| crystal | method | remark | log10 p (cm^-3) | log10 of the compensating charge density in cm⁻³ | supersaturation expressed as a chemical potential difference [eV] |
|---|---|---|---|---|---|
| aluminum-doped 4H-SiC with a doping concentration of 10^19.2 cm⁻³, annealed at 1200 °C after growth at 1600 °C, an anion share of 1 and a hydrogen pressure of 10^−1 bar | VASP (PBEsol with hybrid band edges) | hydrogen from H2 or its compound with the anion, whichever gives it the lower chemical potential | 16.80 | 15.95 | -0.162 |